First-principles data

crystal	space group	functional	computed band gap [eV]
K2NaAlBi2	Ibam	r²SCAN+rVV10	1.01